When a V_{Al} center in alpha-alumina in No. 167 (charge +1, spin 1, about C1 symmetry, nucleus: Al with 6 O at 1.82 to 1.98 Å, 1.93 Å from the atom with the most spin) is calculated with r²SCAN on HSE06 geometries (remark: the state is in doubt; the isotropic part lacks core polarization), the isotropic ²⁷Al hyperfine coupling a is -10.9 MHz and the axial ²⁷Al hyperfine coupling b (A∥ = a + 2b) is 0.54 MHz.
We ran ωB97M-V//ωB97X-D3(BJ) on the gas-phase dissociative electron attachment e⁻ + PdCl2(PMe3) → PdCl(PMe3) + Cl⁻ (remark: not checked against measurements) and found that its thermochemical threshold energy at 0 K is -0.39 eV.
When the reaction Ga-O + H2 → Ga-H + H-O of one molecule with one Ga-O bond in glassy InGaZnO4 (at one 1.86 Å bond picked as typical, with the attacked Ga bonded to 4 O, and the leaving O to 2 Ga, 1 Zn and 1 In at angles of 83°, 98° and 116° to the bond, at the transition state) is calculated with r²SCAN+rVV10 (remark: a learned potential made the glass; other bonds change too; reducing the cations instead may be far more favourable; the attacked bond doesn't fully break), the imaginary wavenumber with the rest of the glass held still is 824 cm-1, the distance from the attacked Ga to the leaving O is 2.48 Å, the distance from the attacked Ga to the molecule's attacking H is 1.80 Å, the distance from the molecule's attacking H to the transferred H is 0.93 Å and the distance from the leaving O to the transferred H is 1.31 Å.
When gaseous Ni(SiH2Cl)(tmeda)Cl (tmeda: tetramethylethylenediamine) is calculated with ωB97M-V//ωB97X-D3(BJ), the energy of the triplet relative to the singlet is 10.7 kJ/mol.
We ran r²SCAN+rVV10 on a surface Zr atom (bonded to 6 O, and to N of the adsorbate; 0.9 Å below the adsorbate-free surface's top heavy atom; one of 3 alike) beside reacted Zr(NMe2)4 (split into C6H18N3Zr (on O and Zr) and C2H6N (on Zr)) on bare monoclinic ZrO2(-111) (coverage 0.75 per nm²) (remark: other products may be lower) and found that its shortest bond length Zr-O is 2.05 Å, its longest bond length Zr-O is 2.34 Å and its bond length Zr-N (to the adsorbate) is 2.32 Å.
We ran HSE06 ΔSCF on a Si atom (bonded to 3 O at 1.61 to 1.64 Å and 1 Si at 2.43 Å; 1.3 Å from the defect's centre; 0.6 Å into the amorphous SiO2 from the interface) at an O vacancy (charge 0; 0.2 Å into the amorphous SiO2 from the interface) in a stack of SiO2 on Si(110) (remark: atoms' shifts narrowly missed their lab check; one small model of the interface; the frozen core made Si's shifts 12% too large in test molecules) and found that its core-level Si 2p binding-energy shift (relative to the same atom without the defect) is -0.67 eV.
We ran r²SCAN+rVV10//rev-vdW-DF2 on CpH adsorbed on Si-terminated PtSi(011) (axes b < a < c) (remark: the same calculation in rev-vdW-DF2 missed its lab check) and found that its adsorption energy (negative if bound) is -2.59 eV and its formation energy (against CH4(g) and H2(g)) is 4.18 eV.
We ran HSE06 on a Se_{Si} center in diamond cubic silicon in No. 227 (charge +1, spin 1/2, about Td symmetry, nucleus: Si with 4 Si at 2.36 Å, 5.83 Å from the atom with the most spin, mean of 12 alike) and found that its net spin on the atom (in its Voronoi cell) is 0.006 electrons, its net s spin on the atom (in its PAW sphere) is 0.001 electrons and its net p spin on the atom (in its PAW sphere) is 0.001 electrons.
When fluorine interstitial at an intrinsic-type stacking fault with (111) fault plane in aluminum in No. 225 is calculated with RPBE on rescaled r²SCAN geometries (VASP) (remark: not checked against measurements), the segregation energy (on the lowest site in the fault, negative if bound) is -0.013 eV.
We ran r2SCAN on an isolated 0.75 nm thick (110) slab of cobalt disilicide in No. 225 (4 atomic planes, ordered array of 5 O adatoms per nm² on the upper surface) and found that its density of states at the Fermi level (per atom of the conductor) is 0.512 states/(eV atom).
When gaseous NiF(OH)⁻ (doublet, anion of: fluoro(hydroxo)nickel) is calculated with ωB97X-D3(BJ), the zero-point energy is 0.371 eV.
When wurtzite AlN with Y on 16.7% of the cation sites, with the dopants filling adjacent basal planes in turn (stress-free, Al40Y8N48 cell, single domain) is calculated with PBEsol (remark: not checked against measurements), the elastic constant C11 is 298 GPa, the elastic constant C12 is 117 GPa, the elastic constant C13 is 113 GPa, the elastic constant C33 is 287 GPa and the elastic constant C44 is 51 GPa.
We ran ωB97X-D3(BJ) on gaseous ZnMe(CH2Ph) (name: (benzyl)(methyl)zinc) and found that its zero-point energy is 4.197 eV.
We ran r²SCAN+rVV10 on the reaction [C5H7O2]* + MoOF4 → F* + [C5H7O2]MoOF3 at a full inhibitor layer of acetylacetone (enol) (bound by Hacac + NH2* → C5H7O2* + NH3; 3.4 per nm²) on amorphous Si3N4 with 4.3 NH2 and 4.3 NH per nm² (1.16 nm² cell) (remark: not checked against measurements; its edge-sharing tetrahedra may be unusually reactive; one patch of a glass that a learned potential made; the slab has a lower form) and found that its transition-state energy (relative to the separated reactants) is 1.87 eV, its activation barrier (from the adsorbed state) is 3.18 eV, its reaction energy (from the separated reactants to the adsorbed products) is -0.76 eV and its reaction energy (from the separated reactants to the separated products) is -0.81 eV.
When the gas-phase protolysis SiH3CH3 + HCl → SiH3Cl + CH4 is calculated with transition-state theory with Eckart tunneling on ωB97M-V//ωB97X-D3(BJ) (remark: this method missed its lab check on rates), the log10 of the rate constant in cm³ molecule⁻¹ s⁻¹ (100 °C, high-pressure limit) is -36.7, the log10 of the rate constant in cm³ molecule⁻¹ s⁻¹ (200 °C, high-pressure limit) is -31.6, the log10 of the rate constant in cm³ molecule⁻¹ s⁻¹ (300 °C, high-pressure limit) is -28.3 and the log10 of the rate constant in cm³ molecule⁻¹ s⁻¹ (400 °C, high-pressure limit) is -25.9.
When the gas-phase abstraction Ir(acac)(CO)2 + CH3 → Ir(CH3C(O)CHC(CH2)O)(CO)2 + CH4 (acac: acetylacetonate) is calculated with ωB97X-D3(BJ), the C-H distance (reacting bond in the first reactant) is 1.10 Å, the C-H Mayer bond order (reacting bond in the first reactant) is 0.95, the Hirshfeld charge on the Ir in the first reactant is 0.09 e and the Hirshfeld charge on the C at the reaction site in the first reactant is -0.11 e.
When a surface Ni atom (bonded to 6 Si, and to N of the adsorbate; 1.7 Å below the adsorbate-free surface's top heavy atom) beside adsorbed atomic N on pristine NiSi(010) in the Pnma setting with b as the smallest lattice parameter (adsorption density 0.89 nm⁻²) is calculated with r²SCAN on r²SCAN+rVV10 geometries (remark: the thin slab distorts; the surface is metastable, as it has a lower form), the Bader charge of Ni (ground state) is -0.48 e and the Bader charge of Ni (with the core hole, counting its charge) is -0.07 e.
When the reaction RuHF4* + H* → RuF4* + H2* on Ru(0001) is calculated with rev-vdW-DF2 (remark: a much lower path may exist; DFT didn't follow the whole path), the Ru-H distance in the transition state (breaking bond) is 1.70 Å, the H-H distance in the transition state (forming bond) is 2.66 Å, the magnitude of the transition state's imaginary frequency (rigid slab) is 550 cm-1, the net Bader charge on the adsorbate in the transition state is -1.52 e and the zero-point correction to the forward barrier is 0.03 eV.
When a 5-layer stack of WSe2 in AbA CaC BcB CbC BcB stacking (sites lettered from the bottom, anions in capitals) is calculated with HSE06 on r²SCAN+rVV10 geometries (remark: not checked against measurements), the conduction band minimum relative to the vacuum above (at 0.53 of the way from Γ to K) is -3.610 eV, the share of the conduction band minimum on layer 1 from the bottom is 2 %, the share of the conduction band minimum on layer 2 from the bottom is 12 %, the share of the conduction band minimum on layer 3 from the bottom is 33 %, the share of the conduction band minimum on layer 4 from the bottom is 37 % and the share of the conduction band minimum on layer 5 from the bottom is 15 %.
We ran PBE0-D3(BJ)/SMD//B3LYP-D4 with 12 explicit outer waters on [Zr(OH)4(H2O)2](aq) + H2PO2⁻(aq) + H⁺(aq) ⇌ [Zr(H2PO2)(OH)3(H2O)2](aq) + H2O (ligand, in any protonation state: hypophosphite) (remark: not checked against measurements, and ωB97M-V/SMD's mean absolute error on binding constants is 1.8 log units) and found that its log10 of the equilibrium constant at 25 °C is 9.9.
When a Hf_{i} center in HfAl in No. 63 is calculated with r²SCAN + transition-state theory with r²SCAN vibrations (remark: this method missed its lab check on diffusion in compounds; its lowest form is Hf on Al's site plus Al interstitial; a lower path may exist), the log10 of the defect's own diffusion coefficient in cm²/s at 300 °C (along b) is -18.3.
We ran r2SCAN on a H_{i} center in niobium in No. 229 (ground-state configuration, H adjacent to 4 Nb) and found that its shortest H-Nb distance is 1.93 Å and its distance of H from the nearest ideal Nb site is 1.86 Å.
We ran HSE06 ΔSCF on r²SCAN+rVV10 geometries on a C atom (in C2H6InO3; bonded to 2 H, O and In) of the adsorbed product of the step O-InMe2* + O3 → O-InMe(CH2-OOOH)* (earlier: InMe3 binds at O-H and loses Me as CH4) on (101) face of alpha-cristobalite SiO2 carrying 4.9 hydroxyls per square nanometre as single silanols (adsorption density 0.61 nm⁻²) (remark: its lab check passed, but had no case like this; the product may have lower forms) and found that its core-level C 1s binding energy (from the vacuum level of the adsorbate-free surface, calibrated to one measured line) is 290.88 eV.
We ran HSE06 on Cl on O's site in amorphous Ga-Zn oxide (Ga:Zn = 2:1) (at an O site originally bonded to Ga at 1.84 Å, Ga at 1.88 Å, Zn at 1.96 Å) (remark: a learned potential made the glass; not checked against measurements; one site in one model; includes a lasting rearrangement of the glass) and found that its transition level below conduction band (+1/-1) is -0.28 eV.
We ran ωB97M-V/SMD//B3LYP-D4 on the aqueous reaction H15FSi10 (SMILES F[Si]12[SiH2][SiH]3[SiH2][SiH]([SiH2][SiH]([SiH2]3)[SiH2]1)[SiH2]2) + H2O → H17FOSi10 (SMILES O[Si]1(F)[SiH2][SiH]2[SiH2][SiH]([SiH3])[SiH2][SiH]([SiH2]2)[SiH2]1) (undissociated solutes at 1 mol L⁻¹ in pure water, no explicit solvent molecules) (remark: checked against only a few measurements) and found that its Gibbs energy of reaction at 25 °C is -60.0 kJ/mol and its electronic energy of reaction is -82.3 kJ/mol.
We ran ωB97M-V/SMD//B3LYP-D4 with no outer waters on aqueous [TaF5(OH)]⁻ (octahedral, singlet) and found that its HOMO energy is -12.022 eV, its LUMO energy (may be a diffuse state) is 0.917 eV, its continuum solvation energy is -230.0 kJ/mol and its dipole moment (about the center of mass) is 5.39 D.
When the oxygen recoil atom in hafnium oxide (monoclinic baddeleyite structure, axes a < b < c, β = 99°, bonded to 4 Hf, 192-atom cell at 0 K, kicked along [0.17 -1 0.28], 30° from pointing at a bonded neighbour, on a line that passes 1.1 Å from the Hf atom 1.9 Å ahead, one trajectory after a recoil of 35.7 eV) is calculated with PBEsol on r²SCAN geometries (remark: not checked against measurements), the energy stored in the relaxed damage is 5.40 eV.
When a Ga atom (bonded to 5 O at 1.85 to 2.06 Å) in non-crystalline In-Ga oxide of metal composition In:Ga = 1:5 (quenched sample no. 2, free of defects) is calculated with r²SCAN with semicore states (remark: such values missed their lab check; a learned potential made the glass), the quadrupole coupling C_Q of ⁷¹Ga is -22.1 MHz.
We ran PBEsol on HSE06 geometries on N on O's site in rutile SnO2 in P42/mnm (charge +1, spin 1, about Cs symmetry, nucleus: Sn with 6 O at 2.05 to 2.11 Å, 4.96 Å from the atom with the most spin, mean of 2 alike) (remark: this charge is never the stable one) and found that its net spin on the atom (in its Voronoi cell) is 0.000 electrons.
When the gas-phase dissociation GaH3(C2H4) → GaH2(C2H4) + H is calculated with CCSD(T)//ωB97X-D3(BJ) (remark: not checked against measurements), the bond dissociation energy at 0 K is 3.01 eV.
We ran a collision-limit estimate on PBE0-D3(BJ) on the gas-phase reaction HfPhCl3 → HfCl3 + Ph (remark: not checked against measurements) and found that its log10 of an upper bound on the high-pressure rate constant in s⁻¹ (200 °C) is -20.6, its log10 of an upper bound on the high-pressure rate constant in s⁻¹ (300 °C) is -13.8 and its log10 of an upper bound on the high-pressure rate constant in s⁻¹ (400 °C) is -9.0.
We ran LC-ωPBE-D3(BJ)/SMD//B3LYP-D4 with no outer waters on the aqueous ligand substitution [Zr(C3H2O4)(OH)2(H2O)3] + C3H4O4 → [Zr(C3H2O4)2(H2O)4] + H2O (ligand, in any protonation state: malonate) (remark: not checked against measurements, and ωB97M-V/SMD's mean absolute error on binding constants is 8.1 log units) and found that its log10 of the equilibrium constant at 25 °C is 5.3.